First-principles data

When TiSi2(010) [Cmcm] with a hexagonal VP(10-10) overlayer is calculated with r2SCAN+rVV10, the work of separation (WoS) is 2.79 J/m^2, the minimum distance across the interface d_min is 2.31 Å and the junction contact potential is 0.98 eV.

We ran r2SCAN+rVV10 on the Ta(110)/BaO-terminated BaTiO3(001) interface (remark: the interface didn't stay intact; this method failed a lab check: a work of adhesion's change between two substrates) and found that its interfacial cleavage energy is 1.29 J/m^2, its W_adh (upper limit 2 × metal surface energy) is 1.29 J/m^2 and its Young contact angle θY is 123 degrees.